Simulation summary

We ran BLYP on Ag9Al5Si (R3) (remark: doubtful: it includes the strain energy of another functional's geometry) and found that its formation energy is 0.03 eV per atom.

We ran PET-MAD-S 1.6 (machine-learned potential) on Ag2ZnSiO4 (Pc) (-1.6% biaxial strain in the (001) plane) and found that its energy relative to the unstrained cell is 1.923 meV/atom and its mean in-plane stress, positive in tension is -1.424 GPa.

We ran rVV10 on GeRu3 (Pm-3m, #221) (remark: doubtful) and found that its lowest optical phonon at the zone centre (negative if imaginary) is 46.67 cm⁻¹.

When MoSi2Zr2 (P4/mbm, #127) is calculated with SG4, the formation energy is -0.92 eV per atom.

When indium monoxide (InO) (Immm, #71) is calculated with r2SCAN, the calculated smallest direct gap is 1.055 eV.

We ran rVV10 on Au2ClF3 (C2, #5) (+5.4% shear, axes [001] and [010]) and found that its density of states within about 0.2 eV of the Fermi level is 0.360 states/eV per atom, its energy relative to the unstrained cell is 0.261 meV/atom and its shear stress is 0.192 GPa.

When Ge4Si (R-3m, #166) (biaxially strained by -2% in the (11-20) plane) is calculated with HSE06, the volume is 21.6 Å³ per atom.

We ran r2SCAN on KSe2V (P63/mmc, #194) and found that its elastic Debye temperature is 343.4 K.

When HfTiAg (I4mm) is calculated with RPA@PBEsol (remark: doubtful: it includes the strain energy of another functional's geometry), the formation energy is -0.07 eV per atom.

We ran HSE06 on AlInPSb (P21/m, #11) (biaxially strained by -1% in the (001) plane) and found that its volume is 22.4 Å³ per atom.

When Br6CeCs2 (P-3m1, #164) (keeping the Cs2CeCl6 lattice) is calculated with PBEsol, the shear modulus (Hill average) is 11.99 GPa, the Young's modulus (Hill average) is 31.62 GPa, the elastic constant C11 is 46.37 GPa, the elastic constant C12 is 21.28 GPa and the elastic constant C13 is 19.50 GPa.

We ran SevenNet-0 (machine-learned potential) on Mo4NbRu (Cmmm, #65) and found that its bulk modulus is 243 GPa.

We ran r2SCAN+rVV10 on OSc6 (P-31m, #162) and found that its density of states within about 0.2 eV of the Fermi level is 1.434 states/eV per atom.

When Cu7Al (Fm-3m) is calculated with LDA (remark: doubtful: it includes the strain energy of another functional's geometry), the formation energy is -0.09 eV per atom.

We ran PBEsol on Cd4CsO2Rb3Te4 (P1, #1) and found that its mean electron effective mass is 0.18 electron masses.

When Li2MgS4Si (I-4, #82) (biaxially strained by +2% in the (001) plane) is calculated with HSE06, the calculated smallest direct gap is 4.657 eV, the energy relative to the unstrained cell is 1.937 meV/atom and the mean in-plane stress, positive in tension is 0.773 GPa.